Simulation summary

formula  system  method  remark  result
otherwise H-covered Si(001)-2×1  band of the antisymmetric Si-H stretch of SiH3 bonded to Si (one mode per cell) at the reacting site after the step Si2H6(g) → SiH3* + SiH3* (at neighbouring atoms of two dimers in one row (bare Si and bare Ge)), 2.4 nm² cell  rev-vdW-DF2  the product may have lower forms  avg. bond length (stretching bonds) 1.497 Å
a-SiO2 (4.1 OH/nm²)  band of the Si-C stretch of CH3 bonded to Si (mixed with the skeletal bend at Si bonded to C, two N and O; one mode per cell) at the reacting site after the step O-H* + SiMe2(NMe2)2 → O-SiMe(NMe2)2* + CH4, cell area 1.5 nm²  r2SCAN+rVV10  one small patch, and a learned potential made the glass; the product may have lower forms  avg. bond length (stretching bonds) 1.850 Å; Cartesian force constant of the bonded pair projected onto the bond axis 15.9 eV/Å²; contrib. of named motion to band 52 %
GaAs(100)-(2×2), ending in As-S pairs  band of the As-S stretch of S bonded to As and two Ga (mixed with the symmetric Ga-S stretch of S bonded to As and two Ga; one mode per cell), 1.3 nm² cell  GGA-PBEsol  -  avg. bond length (stretching bonds) 2.343 Å
β-Si3N4(0001) with 6.0 NH2/nm² and 6.0 NH/nm²  band of the C-H stretch of CH2 bonded to C and N (the higher in wavenumber of 2 such; 2 modes per cell) at the reacting site after the step N-H* + Hf(NEtMe)4 → N-Hf(NEtMe)3* + HNEtMe, cell area 1.5 nm²  rev-vdW-DF2  the product may have lower forms  avg. bond length (stretching bonds) 1.103 Å
diamond(111), with one H on each top C atom  band of the C-H stretch of CH bonded to three C (4 modes per cell) at the reacting site before the step C-H* + SiMe3(NMe2) → C-SiMe3* + HNMe2, 0.9 nm² cell  r2SCAN+rVV10  -  avg. bond length (stretching bonds) 1.106 Å; Cartesian force constant of the bonded pair projected onto the bond axis 26.5 eV/Å²
otherwise H-covered Ge(110)  band of the symmetric Si-H stretch of SiH3 bonded to Ge (one mode per cell) at the reacting site after the step SiH4(g) → SiH3* + H* (at two bonded surface atoms (bare Ge and bare Ge)), 1.4 nm² cell  r2SCAN+rVV10  the product may have lower forms  avg. bond length (stretching bonds) 1.486 Å; Cartesian force constant of the bonded pair projected onto the bond axis 16.6 eV/Å²
hydroxylated (1-102) face of α-Al2O3 with 4.1 singly coordinated and 4.1 multiply coordinated OH groups per nm²  band of the O-H stretch of hydrogen-bonded OH bonded to three Al (5 modes per cell), cell area 1.2 nm²  GGA-PBEsol  -  avg. bond length (stretching bonds) 1.054 Å
hydroxylated monoclinic HfO2(001), with 7.6 bridging OH per nm²  band of the antisymmetric Si-C stretch of CH3 bonded to Si (mixed with the rock of CH3 bonded to Si; one mode per cell) at the reacting site after the step O-H* + SiMe3(NMe2) → O-SiMe3* + HNMe2, 1.1 nm² cell  GGA-PBEsol  the product may have lower forms  avg. bond length (stretching bonds) 1.872 Å